Computed values

At the r²SCAN level, ScMgPd$_{2}$Ga$_{2}$ [No. 164] shows an interband contribution to ε$_{2}$ at 0.5 eV of 49, an interband contribution to ε$_{2}$ at 0.75 eV of 33, an interband contribution to ε$_{2}$ at 1 eV of 18, an interband contribution to ε$_{2}$ at 1.25 eV of 11, an interband contribution to ε$_{2}$ at 1.5 eV of 13 and an interband contribution to ε$_{2}$ at 2 eV of 11. At the r²SCAN level, Ba2SrGa2 [Immm] shows an interband contribution to ε$_{2}$ at 3 eV of 8.0 and an interband contribution to ε$_{2}$ at 5 eV of 4.5. According to r²SCAN+rVV10, Na$_{2}$CuAuTe$_{2}$ [No. 187] has an interband contribution to ε$_{2}$ at 0.5 eV of 7.7, an interband contribution to ε$_{2}$ at 0.75 eV of 4.6, an interband contribution to ε$_{2}$ at 1 eV of 3.5, an interband contribution to ε$_{2}$ at 1.25 eV of 3.7, an interband contribution to ε$_{2}$ at 1.5 eV of 4.2 and an interband contribution to ε$_{2}$ at 2 eV of 3.3. According to r²SCAN, Mg$_{5}$Pd$_{2}$Zn [No. 55] has an interband contribution to ε$_{2}$ at 0.5 eV of 120, an interband contribution to ε$_{2}$ at 0.75 eV of 62, an interband contribution to ε$_{2}$ at 1 eV of 37, an interband contribution to ε$_{2}$ at 1.25 eV of 28, an interband contribution to ε$_{2}$ at 1.5 eV of 18 and an interband contribution to ε$_{2}$ at 2 eV of 13. At the r²SCAN level, hexagonal Ru3TbB2 [P6/mmm] shows an interband contribution to ε$_{2}$ at 0.5 eV of 58, an interband contribution to ε$_{2}$ at 0.75 eV of 48, an interband contribution to ε$_{2}$ at 1 eV of 53, an interband contribution to ε$_{2}$ at 1.25 eV of 46, an interband contribution to ε$_{2}$ at 1.5 eV of 20 and an interband contribution to ε$_{2}$ at 2 eV of 14. According to r²SCAN, ZnAl5S8 [F-43m] has an interband contribution to ε$_{2}$ at 3 eV of 0.84 and an interband contribution to ε$_{2}$ at 5 eV of 3.2. At the r²SCAN level, Ta$_{2}$V$_{3}$Ru [No. 166] shows an interband contribution to ε$_{2}$ at 3 eV of 21 and an interband contribution to ε$_{2}$ at 5 eV of 16. At the r²SCAN level, PtAu6Zn [I4/mmm] shows an interband contribution to ε$_{2}$ at 0.5 eV of 76, an interband contribution to ε$_{2}$ at 0.75 eV of 18, an interband contribution to ε$_{2}$ at 1 eV of 6.9, an interband contribution to ε$_{2}$ at 1.25 eV of 7.9, an interband contribution to ε$_{2}$ at 1.5 eV of 13 and an interband contribution to ε$_{2}$ at 2 eV of 13. According to r²SCAN, Ba3Ag9Zn2 [Immm] has an interband contribution to ε$_{2}$ at 3 eV of 4.9 and an interband contribution to ε$_{2}$ at 5 eV of 4.0. At the r²SCAN level, SrMg$_{6}$Zn$_{6}$ [No. 71] shows an interband contribution to ε$_{2}$ at 3 eV of 7.1 and an interband contribution to ε$_{2}$ at 5 eV of 2.1. At the r²SCAN level, Sc$_{4}$Pd$_{15}$Sn [No. 123] shows an interband contribution to ε$_{2}$ at 3 eV of 13 and an interband contribution to ε$_{2}$ at 5 eV of 7.1. According to r²SCAN, LaMg2Ag [Cmcm] has an interband contribution to ε$_{2}$ at 3 eV of 5.3 and an interband contribution to ε$_{2}$ at 5 eV of 4.3.